First-principles data

the reaction Rh(acac)2* + O* → Rh(acac)* + CH3C(O)2CHC(CH3)O* on Rh(211), acac: acetylacetonate | rev-vdW-DF2 (remark: this method puts whole depositions too far uphill) | reaction energy (each species adsorbed separately): 0.40 eV
reaction Ru(C2H5)Cp(CO)2* → Ru(C2H5)Cp(CO)* + CO* on Ru(10-15) | rev-vdW-DF2 (remark: this method puts whole depositions too far uphill) | reaction energy (each species adsorbed separately): -1.76 eV